| Crystal | System | Method | Remark | Result |
|---|---|---|---|---|
| interstitial F in the subsurface of Si-terminated tetragonal WSi2(112) | 4.8 F/nm² adlayer (4 per cell), weakest-bound atom placed in its most stable position at most 2.15 Å beneath the surface, all others adsorbed | rev-vdW-DF2 | a host atom moved far off its site | perpendicular height of fluorine measured from the outermost atoms of the clean surface -2.08 Å; F–Si nearest-neighbour distance 1.78 Å; F–W nearest-neighbour distance 2.19 Å; d(F–F) to the nearest other atom of the adlayer 4.55 Å; Bader charge on F -0.91 e |
| transition state for F diffusion into Al-terminated NiAl(100) | weakest-bound atom of a 10.6 atoms/nm² F adlayer (7 per supercell), between its preferred adsorption site and its preferred subsurface site in the top 2.15 Å, others still adsorbed | rev-vdW-DF2 | the saddle leads to a state with a displaced host atom | perpendicular height of fluorine measured from the outermost atoms of the clean surface 0.10 Å; F–Al nearest-neighbour distance 1.74 Å; d(F–F) to the nearest other atom of the adlayer 2.36 Å; Bader charge on F -0.94 e |